DFT results

r2SCAN+rVV10 gives K2PdH4 (space group I4/mmm, no. 139) a density of 2.49 g/cm³, an energy above competing phases of -27 meV/atom and a cohesive energy of 2.58 eV/atom.
r²SCAN predicts that SrNi2As2 (space group I4/mmm) has an energy of formation of -0.73 eV per atom.
PBE gives CsLuTh3As5 (space group R3m) a net moment of 0.00 μB per atom.
r2SCAN+rVV10 gives Na2CaCl4 (space group Imma, no. 74) a volume of 26.7 Å³ per atom.
r2SCAN predicts that 10^20.2 cm⁻³ Al-doped germanium grown at a temperature of 720 °C (remark: an upper limit) has a log10 of the compensating charge per cm³ of 12.
r²SCAN gives Rb3WO4F (space group I4/mcm, no. 140) an electronic permittivity by r2SCAN of 2.49.
r²SCAN predicts that the (01-11) surface of Th2N2S (space group P-3m1) has an ionization potential of 4.51 eV.
r2SCAN+rVV10 gives Ba2Au (space group P6_3mc, no. 186) an energy of formation of -0.50 eV per atom.
r2SCAN+rVV10 predicts that Tl2Cd2O3 (space group P21/c) has a density of 9.26 g/cm³ and a cohesive energy of 3.17 eV/atom.
r²SCAN gives Pt2In2Pb (space group P6_3/mmc, no. 194) an energy of formation of -0.48 eV per atom.
HSE06 gives cubic cesium strontium bromide a calculated band gap of 5.38 eV.
LDA against the same structure gives TiNiGe (space group Pnma, no. 62) (compare: structure) an energy in LDA above the lower structure in its try's report of 9 meV per atom.